First-principles data

## α-quartz SiO2(0001) surface with 9.7 geminal silanols/nm², band of the Si-O stretch of OH bonded to Si (mixed with the bend of OH bonded to Si; motion of the slab's own bonds; the lower in wavenumber of 2 such; one mode per cell) at the reacting site after the step O-H* + HfCl4 → O-HfCl3* + HCl, 1.4 nm² cell
r²SCAN+rVV10 results
remark: not checked against measurements; the product may have lower forms; less sure, as it couples to atoms that were held
infrared intensity I⊥ (per cell, field perpendicular to the surface plane): 25 km/mol